single interstitial Na atom in a-Y2O3, charge +1, mean over cells / RPA on r2SCAN's orbitals (remark: not checked against measurements; a learned potential made the glass; from 1 of 2 cells) / change from r2SCAN in the barrier to migrate 10 Å from its lowest site: 0.01 eV
hydroxylated α-cristobalite SiO2(101) with 4.9 single silanols per nm², reaction O-Hf(NEt2)3* + H2O + H2O → O-Hf(NEt2)2(OH)* + HNEt2 + H2O (co-reactant's ligand exchange; following O-H* + Hf(NEt2)4 → O-Hf(NEt2)3* + HNEt2; the grafted Hf is bonded to one O and one OH of the surface), 1.63 nm² cell / HSE06-D3(BJ)//r2SCAN+rVV10 (remark: r2SCAN+rVV10 missed its lab check on barriers; a barrierless path may exist; a higher saddle may lie on the way; a lower path may exist; other bonds change too) / reverse barrier (from the adsorbed products): 1.42 eV / overall barrier (largest rise from any state to a later one, desorption included): 0.72 eV
reaction Mo(PhEt)2(g) → Mo(s) + 3/2 cyclo[C(CHCH2)CHCHCHCHCH](g) + 2 C2H4(g), PhEt: ethylbenzene / ωB97M-V with measured sublimation enthalpies (remark: this method missed its lab check) / reaction enthalpy at 298 K: 0.91 eV
SiCl2SiCl3 adsorbate on the silicon-terminated (112) face of tetragonal-phase MoSi2 / RPBE//rev-vdW-DF2 (remark: the same calculation in rev-vdW-DF2 missed its lab check) / formation energy (against HCl(g), SiH4(g) and H2(g)): -3.76 eV
W (#229), Sc on W's site at the top of the slip by 1/2[1-11] on (110) / RPBE on r2SCAN geometries (remark: not checked against measurements) / segregation energy (on the site nearest the fault plane, negative if bound): -0.232 eV
alpha-Al2O3, F–Ga defect pair (F_O–Ga_Al), charge +1, atom: O with 3 Al at 1.88 to 1.98 Å and 1 Ga at 1.89 Å, 1.9 Å from the defect / PBEsol ΔSCF on r2SCAN geometries (remark: such values missed their lab check) / core-level O 1s binding-energy shift (relative to the perfect crystal): 0.64 eV
Σ11 (77-1)/(-5-57)[1-10] asymmetric tilt grain boundary in rock-salt MgO / DFT (r2SCAN) (remark: not checked against measurements) / work of separation: 2.57 J/m²
amorphous Ga2O3, Ga atom (bonded to 5 O; 3.77 Å from the defect) at interstitial H (charge -1; as H on metal; nearest metals Ga at 1.6 Å, Ga at 2.8 Å, Ga at 2.9 Å, Ga at 3.0 Å and Ga at 3.2 Å) / LAK on r2SCAN geometries (remark: such values missed their lab check; a learned potential made the glass; usually not the lowest form at this charge) / quadrupole coupling C_Q of ⁷¹Ga: 18.1 MHz
[Co(C3H2O4)2(H2O)2]2- (solvent: water), octahedral, quartet, ligand bound by 4 carboxyl O; ligand, in any protonation state: malonate / ωB97M-V/SMD//B3LYP-D4 with 12 explicit outer waters / total intrinsic atomic orbital charge on the outer waters: -0.56 e
epsilon1-Cu3Ge (#59), with the a axis shorter than b / LAK (remark: not checked against measurements) / ballistic conductance per area (across the (001) plane): 0.718 ×10¹⁵ S/m² / ballistic conductance per area (across the (100) plane): 0.804 ×10¹⁵ S/m² / ballistic conductance per area (across the (010) plane): 0.805 ×10¹⁵ S/m² / ballistic conductance per area (across the (110) plane): 0.835 ×10¹⁵ S/m² / ballistic conductance per area (across the (101) plane): 0.804 ×10¹⁵ S/m² / ballistic conductance per area (across the (011) plane): 0.753 ×10¹⁵ S/m²
gas-phase reaction MoCl5 + Si(OH)(CH3)(OSiH3)2 → Mo(OSi(CH3)(OSiH3)2)Cl4 + HCl, second reactant: a molecular model of a silanol beside a methyl; surface modeled: a low-k organosilicate / transition-state theory with Eckart tunneling on ωB97M-V//ωB97X-D3(BJ) (remark: not checked against measurements; overstated, as the saddle lies below the reactants) / log10 of the rate constant in cm³ molecule⁻¹ s⁻¹ (100 °C, high-pressure limit): -16.3 / log10 of the rate constant in cm³ molecule⁻¹ s⁻¹ (200 °C, high-pressure limit): -16.5 / log10 of the rate constant in cm³ molecule⁻¹ s⁻¹ (300 °C, high-pressure limit): -16.6 / log10 of the rate constant in cm³ molecule⁻¹ s⁻¹ (400 °C, high-pressure limit): -16.6
hydroxylated hexagonal La2O3(0001) with a surface OH concentration of 10.0 × 10¹⁴ cm⁻², O atom (in ClMoO2; bonded to Mo) of the adsorbed product of the step O-H* + MoO2Cl2 → O-MoO2Cl* + HCl, coverage 0.83 per nm² / r2SCAN+rVV10 (remark: one of several forms of this termination; the surface is metastable, as it has a lower form; the product may have lower forms) / bond length O-Mo: 1.70 Å / height above the adsorbate-free surface's top heavy atom: 2.0 Å